* TiPd2, (001) thin film, film thickness ~9 Å: HSE density of states within about 0.2 eV of the Fermi level 0.649 states/eV per atom
* Ti5In4, (110) thin film, thickness ~7 Å, Al replacing the outermost In atoms: r²SCAN (remark: doubtful) density of states within about 0.2 eV of the Fermi level 0.802 states/eV per atom, spin polarisation near the Fermi level 8.02 %, largest spin moment on one atom 0.917 μB
* TaSn4S5Se5 in Cm, atomically thin sheet, thickness 1 layer: HSE06+D3(BJ) density of states within about 0.2 eV of the Fermi level 0.091 states/eV per atom
* HfNbWC3 in P3m1, (11-20) surface, 7.9 Å film: r²SCAN density of states within about 0.2 eV of the Fermi level 0.323 states/eV per atom
* Sc6Sn2N in Fm-3m, (111) slab, 15.4 Å thick film: LDA density of states within about 0.2 eV of the Fermi level 1.230 states/eV per atom
* YRh2Zn4 in P42/mnm, (100) slab, 11.0 Å thick film: HSE density of states within about 0.2 eV of the Fermi level 0.257 states/eV per atom
* VMoP2 in P-3m1: MS1 density of states within about 0.2 eV of the Fermi level 0.418 states/eV per atom, mean Fermi velocity 4.136 10⁵ m/s
* LaRhPdSbAs in P4/nmm: HSE12 density of states within about 0.2 eV of the Fermi level 0.273 states/eV per atom
* AgCu6 in Immm, (010) surface, 3.5 Å film: GGA-PBEsol (remark: doubtful) density of states within about 0.2 eV of the Fermi level 0.369 states/eV per atom
* Hf3CSb in Cmcm, (100) slab, 3.5 Å thick film: HSE density of states within about 0.2 eV of the Fermi level 0.522 states/eV per atom
* LaYIrGa, (010) thin film, thickness ≈ 10 Å, indices referred to the ordered cell, In substituted for the outermost Ga: GGA-PBEsol density of states within about 0.2 eV of the Fermi level 0.834 states/eV per atom
* PuRu in Pm-3m, (110) slab, 4.7 Å thick film: mBEEF (remark: doubtful) density of states within about 0.2 eV of the Fermi level 2.535 states/eV per atom, spin polarisation near the Fermi level 71.48 %, largest spin moment on one atom 5.254 μB